Calculated properties

| Compound | Space group | Method | Remark | Result |
|---|---|---|---|---|
| Cs2Pa3OsO12 | R-3m, no. 166 | r²SCAN | - | computed E_g^SOC 0.00 eV |
| HfNiIr | Cmcm | r²SCAN | - | average Bader charge of Hf 1.71 e; average Bader charge of Ni -0.37 e; average Bader charge of Ir -1.35 e |
| Rb2LaReN4 | I-4, no. 82 | r²SCAN | - | valence-band hole effective mass within the ab plane 2.2 m_0; m_h* (∥ c) 5.5 m_0 |
| C18H14N4S3 | C2/c | r²SCAN+rVV10 | - | effective electron mass in the c direction 5.8 m_0; electron effective mass m* parallel to the reciprocal axis a* 21 m_0; b-axis electron effective mass 22 m_0 |
| BaYCuTe3 | Cmcm, no. 63 | r²SCAN+rVV10 | - | bulk modulus 42 GPa |
| CoSbTe | P2/m, no. 10 | r²SCAN | - | stiffness coefficient c11 159 GPa; stiffness coefficient c12 76.7 GPa; stiffness coefficient c13 45.3 GPa; stiffness coefficient c22 164 GPa; stiffness coefficient c23 38.2 GPa; stiffness coefficient c33 221 GPa |
| BPN3H9 | P21/c, no. 14 | r²SCAN+rVV10 shifted to the HSE06 gap | - | direct-transition absorption onset at α = 1 × 10⁴ cm⁻¹ 6.80 eV; computed energy difference ΔE (absorption onset minus band gap) 0.18 eV; direct-transition absorption onset at α = 10 × 10⁴ cm⁻¹ 7.40 eV; direct-transition absorption coefficient α(589 nm) 0.00 per μm; ideal solar conversion efficiency of a 0.5 micron thick PV cell without phonon-assisted absorption 0.0 % |
| ScPd8In2 | C2/m, no. 12 | r²SCAN | - | magnitude of e²qQ/h at the In site 84.7 MHz; highest In NQR frequency 14.0 MHz |
| Y4MgPdZn2 | R-3m, no. 166 | r²SCAN | - | partial DOS of Y 4d states at E_F per eV and Y atom 0.87; partial DOS of Pd 4d states at E_F per eV and Pd atom 0.16; partial DOS of Zn 3d states at E_F per eV and Zn atom 0.011 |
| MgPdCu4 | F-43m, no. 216 | r²SCAN | - | reflection dip wavelength λ_dip 400 nm; dip reflectance 58 % |
| Mn(BF4)2 | C2/m | r²SCAN+U+rVV10 | - | computed min. direct gap 6.19 eV |
| MgTaN2 | P4/mmm, no. 123 | r²SCAN | - | reflection dip wavelength λ_dip 470 nm; dip reflectance 8 % |
| CsLaCo2Br8 | R-3, no. 148 | r²SCAN+U+rVV10 shifted to the HSE06 gap | - | direct-transition absorption onset at α = 1 × 10⁴ cm⁻¹ 3.94 eV; computed energy difference ΔE (absorption onset minus band gap) 0.23 eV; direct-transition absorption onset at α = 10 × 10⁴ cm⁻¹ 4.68 eV; direct-transition absorption coefficient α(589 nm) 0.00 per μm; ideal solar conversion efficiency of a 0.5 micron thick PV cell without phonon-assisted absorption 0.1 % |
| BaPtGaAl2 | I4mm, no. 107 | r²SCAN | - | unscreened free-electron (Drude) plasma energy 4.77 eV; unscreened plasma energy (minimum over polarisation directions) 4.43 eV; lowest plasmon energy 12.21 eV; plasmonic quality factor −ε_1/ε_2 at 633 nm 0.41; solar absorptance of an opaque sample 37 %; VLT (10 nm film) 28 % |
| MnCo4Ga5 | P4/mmm, no. 123 | r²SCAN | metallic, and in good metals electrons carry most of the heat | Pugh ratio (K/G) 2.03; compressional wave velocity 5.37 km/s; sound velocity v_T (shear mode) 2.93 km/s; v_m 3.27 km/s; Debye temperature θ_D 424 K; lower limit of lattice thermal conductivity 1.2 W/m-K |
| KCu2SnF8 | P-1, no. 2 | HSE | - | computed band gap E_g 0.4 eV |
| SrY2S4 | Cmcm | r²SCAN+rVV10 shifted to the HSE06 gap | - | computed energy difference ΔE (absorption onset minus band gap) 0.64 eV; direct-transition absorption onset at α = 10 × 10⁴ cm⁻¹ 3.68 eV; direct-transition absorption coefficient α(589 nm) 0.00 per μm; ideal solar conversion efficiency of a 0.5 micron thick PV cell without phonon-assisted absorption 5.3 % |
| BaZnP2O7 | P-1 | r²SCAN | - | computed band gap E_g 5.3 eV |
| Yb2SI2 | R-3m, no. 166 | r²SCAN+rVV10 | - | ΔE_hull 44 meV per atom; atomization energy per atom 4.10 eV per atom; volumetric mass density 6.86 g/cm^3; formation energy per atom including spin-orbit coupling -1.970 eV per atom |
| Cu2HgI3Br | Cm, no. 8 | r²SCAN+rVV10 | - | formation energy from the elements -0.3 eV per atom |
| FePd2 | Immm, no. 71 | r²SCAN | - | partial DOS of Fe 3d states at E_F per eV and Fe atom 0.60; partial DOS of Pd 4d states at E_F per eV and Pd atom 0.24 |
| Mn24Fe5 | Fmm2 | r²SCAN | - | NN Mn–Mn separation 2.33 angstrom; Mn–Fe nearest-neighbor distance 2.59 angstrom; NN Fe–Fe separation 2.67 angstrom |
| PdPt2Cu | R-3m, no. 166 | r²SCAN | - | ⟨V_Bader⟩(Pd) 14.3 Å³; ⟨V_Bader⟩(Pt) 16.2 Å³; ⟨V_Bader⟩(Cu) 10.7 Å³ |
| TeSeO4 | Pmmn, no. 59 | r²SCAN+rVV10 | - | formation energy from the elements -0.9 eV per atom |